First-principles data

Formula & Symmetry & System & Functional & Remark & Result \\
\hline
Ba3In2P4 & C2/c & As substituting for P (site 1 of 2), 1 in 16 & PBEsol+D3(BJ) & doubtful: it includes the strain energy of another functional's geometry & substitution energy -0.10 eV \\
VAlF$_{5}$ (001) surface & Immm & film thickness 7.6 Å & PBEsol & - & ionization potential 6.08 eV \\
CaB$_{2}$O$_{4}$ (calcium metaborate) & P1 & - & vdW-DF3-opt2 & - & calculated widest gap near the Fermi level 5.749 eV; calculated gap between filled and empty levels 5.749 eV \\
BaSn$_{2}$F$_{5}$I & Pmma & Cl substituting for F (ClF) (site 3 of 3), substituted fraction x = 1/20 & WC & doubtful: it includes the strain energy of another functional's geometry & substitution energy 2.55 eV \\
Ta$_{8}$Pd & I4/mmm & - & PET-OMat-S (machine-learned potential) & - & shear modulus (Hill average) 53.22 GPa; Young's modulus (Hill average) 146.2 GPa; elastic constant C11 255.3 GPa; elastic constant C12 152.3 GPa; elastic constant C13 167.7 GPa; elastic constant C33 242.0 GPa \\
Ca$_{4}$YIn$_{5}$ (110) surface & P4/mmm & film thickness 5.4 Å & PBEsol & - & density of states within about 0.2 eV of the Fermi level 0.839 states/eV per atom \\
TiRuFeGe & F-43m & - & PET-OMat-S (machine-learned potential) & - & energy of formation -0.55 eV per atom \\
Hf$_{2}$ZrV$_{2}$Se$_{10}$ & C2/m & - & BEEF-vdW & doubtful: it includes the strain energy of another functional's geometry & energy of formation -1.00 eV per atom \\
Ti$_{2}$ZnAl$_{3}$ (10-10) surface & P6$_{3}$/mmc & film thickness 4.4 Å & PBEsol & - & density of states within about 0.2 eV of the Fermi level 0.905 states/eV per atom \\
V$_{8}$Cr$_{3}$W & C2/m & - & PBEsol & - & volume 12.7 Å³ per atom \\
Sr$_{3}$SnGe$_{2}$F$_{18}$ & R32 & - & GAM & - & volume 16.4 Å³ per atom \\
2H-tungsten ditelluride & P6$_{3}$/mmc & two-dimensional crystal, 4 layers thick & rev-vdW-DF2 & doubtful & hole mass (harmonic mean over directions) 0.419 m_e \\